formula; case; theory; remark; result
H at the Σ13 (320)[001] symmetric tilt grain boundary in fcc Cu; one solute atom per 0.69 nm²; r2SCAN meta-GGA; not checked against measurements; segregation energy of the interstitial solute to the free surface, referenced to an interstitial site in bulk Cu, most favourable site on either fracture surface (negative favours segregation) -0.72 eV
B at the coincidence interface of Cu(111) with bcc Ta(110); one solute atom per 0.78 nm², matched at 14:10 surface cells, rotated by 10.2°, Ta strained by 3.1% and -2.7%; r2SCAN meta-GGA; "not checked against measurements; an idealized interface, with no sites tried inside the Ta; the conductor would break within itself first"; interstitial-solute segregation energy to the Cu fracture surface from bulk copper (negative for favorable segregation) -0.34 eV
H at the coincidence interface of Cu(111) with Ta-terminated trigonal Ta2N(0001); one solute atom per 0.72 nm², matched at 13:9 surface cells, rotated by 13.9°, Ta2N strained by -1.2% and -1.2%; r2SCAN meta-GGA; "not checked against measurements; an idealized interface, with no sites tried inside the Ta2N; the conductor would break within itself first"; energy to move a solute from an interstitial site in bulk Cu to the Ta2N fracture surface (negative if bound) -1.64 eV
B solute atom at a CSL interface of Cu(111) and Ru(0001); Γ = 1/0.72 atoms/nm², 13:12 interface supercell, twisted by 16.1°, Ru lattice strained -2.7% and -2.7%; r2SCAN meta-GGA; "not checked against measurements; an idealized interface, with no sites tried inside the Ru; the conductor would break within itself first"; free-surface segregation energy from an interstitial site in bulk Cu (negative if bound) (solute on the Ru fracture surface) -1.56 eV
O at the coincidence interface of Cu(111) with β-Si3N4(0001); one solute atom per 0.50 nm², matched at 9:1 surface cells, rotated by 0°, Si3N4 strained by -0.3% and -0.3%; r2SCAN meta-GGA; "not checked against measurements; an idealized interface, with no sites tried inside the Si3N4; the conductor would break within itself first; the fracture surfaces are metastable; includes a transfer of charge that parted faces wouldn't have"; energy to move a solute from an interstitial site in bulk Cu to the Si3N4 fracture surface (negative if bound) -0.85 eV
C at the coincidence interface of Cu(111) with C-terminated 3C-SiC(-1-1-1); 0.72 nm² of interface per solute atom, surface cell ratio 13:9, relative rotation 13.9°, residual SiC strain -1.4% / -1.4%; r2SCAN meta-GGA; "not checked against measurements; an idealized interface, with no sites tried inside the SiC"; interstitial-solute segregation energy to the Cu fracture surface from bulk copper (negative for favorable segregation) -0.30 eV